| Compound | Case | Method | H-H distance at the transition state (a bond that the reaction forms) [Å] | Ga-H distance at the transition state (a bond that the reaction breaks) [Å] | P-H distance at the transition state (a bond that the reaction breaks) [Å] | Lower bound on the transition state's imaginary frequency [cm-1] |
|---|---|---|---|---|---|---|
| GaP(110) slab, otherwise clean | reaction H* + H* → H2(g) (recombinative desorption) at two bonded surface atoms (Ga-H and P-H), 1.25 nm² cell | r2SCAN+rVV10 | 1.16 | 1.68 | 1.72 | 1159 |